Calculated properties

crystal; system; theory; remark; result
unsupported 6-cation-layer HfO2 (010) slab cleaved from the monoclinic P21/c phase; with 2 × (O added as a peroxide) on each face per 26 Å² cell; r²SCAN+rVV10; "the same calculation in HSE06 missed its lab check; the k-mesh can miss a band edge"; IP (bulk VBM, average of both sides) 8.16 eV
isolated slab with 5 metal-atom layers built from bulk ferroelectric Pca21 ZrO2 in the (111) orientation; polar axis c, at +1.5% biaxial strain, bare; one-shot HSE06 on r²SCAN+rVV10 orbitals and geometries; "not checked against measurements; the k-mesh can miss a band edge"; "ionisation energy EI on the P+ side 6.57 eV; ionisation energy at the polarisation's negative face 7.75 eV; E_vac − E_CBM at the positive polar face 2.33 eV; depth of the conduction band minimum below the vacuum level of the negative polar face 3.50 eV; computed VBM–CBM gap (counting any surface states) 4.24 eV"
a free-standing (111) film of 5 cation layers cut from polar orthorhombic (Pca21) Hf0.5Zr0.5O2; polar axis c, Hf and Zr in alternate planes, with 1 × (O replaced by 2 Cl) on each face per 45 Å² cell; one-shot HSE06 on r²SCAN+rVV10 orbitals and geometries; "not checked against measurements; it may have no barrier to the lower form; only metastable; the k-mesh can miss a band edge"; "ionisation energy EI on the P+ side 6.41 eV; ionisation energy at the polarisation's negative face 8.61 eV; E_vac − E_CBM at the positive polar face 2.68 eV; depth of the conduction band minimum below the vacuum level of the negative polar face 4.89 eV; computed VBM–CBM gap (counting any surface states) 3.73 eV"
a free-standing (001) film of 6 cation layers cut from anatase (I41/amd) TiO2; in-plane lattice relaxed, with areas as cut, bare; r²SCAN+rVV10; "not checked against measurements; the k-mesh can miss a band edge"; "mean IE of the two faces 7.61 eV; electron affinity referenced to the mean vacuum level of the two surfaces 4.67 eV; computed VBM–CBM gap (counting any surface states) 2.95 eV"
free-standing Hf0.5Zr0.5O2 slab (parent phase: tetragonal P42/nmc, orientation: (101), cation layers: 6); indexed on a 3.6 × 3.6 × 5.2 Å cell, Hf and Zr in alternate planes, bare, doped with 2 Y for Hf and 1 O vacancy per 45 Å² cell, dopants in the second cation layer; one-shot HSE06 on r²SCAN+rVV10 orbitals and geometries; "not checked against measurements; the k-mesh can miss a band edge"; "ionization energy (IE) on the side nearer the dopant atoms 6.76 eV; IE (face away from the dopants) 7.89 eV; E_vac − E_CBM at the surface near the dopants 1.53 eV; χ (surface far from the dopants) 2.66 eV; computed VBM–CBM gap (counting any surface states) 5.23 eV"
a free-standing (0001) film of 4 cation layers cut from layered hexagonal (P63/mmc) AlN; indexed on a 3.3 × 3.3 × 4.1 Å cell, bare; one-shot HSE06 on r²SCAN+rVV10 orbitals and geometries; "not checked against measurements; the k-mesh can miss a band edge"; "mean IE of the two faces 6.38 eV; electron affinity referenced to the mean vacuum level of the two surfaces 1.61 eV; computed VBM–CBM gap (counting any surface states) 4.77 eV"
wurtzite ZnO (10-10) slab model (space group P63mc, 6 cation layers, no substrate); 2×1 cell, with 3 HF taken up on each face per 34 Å² cell; one-shot HSE06 on r²SCAN+rVV10 orbitals and geometries; "not checked against measurements; sensitive to the arrangement of H; the k-mesh can miss a band edge"; "mean IE of the two faces 7.55 eV; electron affinity referenced to the mean vacuum level of the two surfaces 4.60 eV; computed VBM–CBM gap (counting any surface states) 2.95 eV"
free-standing (001)-cut membrane of rutile-structured SnO2 (P42/mnm) comprising 16 cationic layers; bare; r²SCAN+rVV10; "the same calculation in HSE06 missed its lab check; the k-mesh can miss a band edge"; IP (bulk VBM, average of both sides) 6.59 eV
unsupported 6-cation-layer HfO2 (-111) slab cleaved from the monoclinic P21/c phase; bare, doped with 1 Ba for Hf and 1 O vacancy per 44 Å² cell, dopants in the outermost cation layer; r²SCAN+rVV10; "not checked against measurements; the k-mesh can miss a band edge"; "ionization energy (IE) on the side nearer the dopant atoms 4.93 eV; IE (face away from the dopants) 6.85 eV; E_vac − E_CBM at the surface near the dopants 0.80 eV; χ (surface far from the dopants) 2.71 eV; computed VBM–CBM gap (counting any surface states) 4.13 eV"
unsupported (0001) slab of corundum-type α-Ga2O3 (space group R-3c) containing 6 cation layers; indexed on a 5.0 × 5.0 × 13.4 Å cell, bare; one-shot HSE06 on r²SCAN+rVV10 orbitals and geometries; "not checked against measurements; the k-mesh can miss a band edge"; "mean IE of the two faces 7.93 eV; electron affinity referenced to the mean vacuum level of the two surfaces 3.29 eV; computed VBM–CBM gap (counting any surface states) 4.63 eV"
free-standing fluorite (Fm-3m) CeO2(110) slab with 8 cation layers; with 2 H2O taken up on each face per 42 Å² cell; one-shot HSE06 on r²SCAN+rVV10 orbitals and geometries; "not checked against measurements; sensitive to the arrangement of H; the k-mesh can miss a band edge"; mean IE of the two faces 6.20 eV